crystal	symmetry	case	method	result	experiment
B2PAs	P-4m2, No. 115	uniaxial strain ε = -2.4% along [100]	rMS-RPBEl	calculated energy band gap 1.0 eV	-
NaBTiO4	I-4	-	PBEsol+DMFT	maximum dynamically screened moment of a d shell in the paramagnetic state 0.005 μB; largest equal-time local magnetic moment of any d shell 1.215 μB	-
LiCuO	I4/mmm, No. 139	-	r²SCAN	min. optical phonon freq. at Γ (imag. as negative) 97.63 cm^-1; directionally averaged lattice thermal conductivity κ_L at 300 K 7.797 W/(m·K); phonon thermal conductivity perpendicular to the c-axis at 300 K 8.400 W/(m·K); c-axis lattice thermal conductivity at 300 K 6.591 W/(m·K); isotopically pure lattice thermal conductivity κ_pure at 300 K, averaged over x, y and z 7.914 W/(m·K)	-
ordered ZrHf0.75Ti0.25Ge	I-42m, No. 121	-	r²SCAN	mass per unit volume 8.804 g/cm³; ⟨d_NN⟩ 2.804 Å; length of lattice vector a 5.555 Å; length of lattice vector c 15.14 Å; mean bond length between the Hf site and its 8 nearest neighbours 2.808 Å	-
ordered PbS0.75Te0.25	C2/m, No. 12	-	PET-OMAD-S (machine-learned potential)	mean atomic volume 28 A^3/atom	-
Cd4HgSSe4	R3m	+1.6% biaxial strain in the (0001) plane	r²SCAN	strain-induced change in total energy 3.849 meV per atom; mean in-plane stress σ_∥ (positive = tensile) 1.353 GPa	-
Ag2HgGeTe2Se2	C2	-	MACE-MPA-0 (machine-learned potential)	mean atomic volume 30 A^3/atom	-
δ-WN	-	+2% (10-10) biaxial strain, out-of-plane dimension fixed	LDA	electronic DOS in a window of about ±0.2 eV centered on the Fermi energy 0.512 states/eV per atom; average Fermi velocity 7.131 10⁵ m/s; strain-induced change in total energy 24.54 meV per atom; mean in-plane stress σ_∥ (positive = tensile) 19.07 GPa	-
LiTiRhPb	F-43m, No. 216	uniaxial strain ε = -0.5% along [001]	PBEsol	mean atomic volume 16 A^3/atom	-
CeAu2Cd	Fm-3m, No. 225	-	WC	net spin moment 0.1 μB per atom	-
Pt2CuAu	I4/mmm	on the lattice of Pt2CuZn	WC	electronic DOS in a window of about ±0.2 eV centered on the Fermi energy 1.034 states/eV per atom; average Fermi velocity 3.407 10⁵ m/s	-
ordered Sr0.5Ca0.5B2C2	I422, No. 97	-	PET-MAD-S 1.6 (machine-learned potential)	shear sound speed (polycrystalline) 5.424 km/s; elastic-constant Debye temperature T_D 796.8 K	-
BaSe2	I4/mmm, No. 139	-	PBEsol	mass per unit volume 5.136 g/cm³; ⟨d_NN⟩ 2.708 Å; length of lattice vector a 4.368 Å; length of lattice vector c 10.01 Å; mean distance between the Se site and its first-shell neighbors 2.405 Å	BaSe2 (ThC2 type, C2/c): density = 4.94 g/cm³ (X-ray diffraction)
Cs5CuSbAs	R3m	-	PET-OMat-S (machine-learned potential)	highest Γ-point phonon frequency of the simulation cell 229.8 cm^-1; formation energy referenced to the R-3m phases of Cs5CuSb2 and Cs5CuAs2 -0.332 meV per atom	-
ordered In0.5Ga0.5YN2	R3m, No. 160	uniaxial [11-20] strain of +3.6%, laterally clamped	r²SCAN	⟨d_NN⟩ 2.127 Å; minimum distance from Ga to its nearest neighbors 1.934 Å; largest Ga–ligand distance in the first coordination shell 2.194 Å	-
Zr3CuAu2Ga3Sn3	P-1, No. 2	biaxial ε_∥ = -3%, (010) plane	PET-MAD-S 1.6 (machine-learned potential)	mean atomic volume 18 A^3/atom	-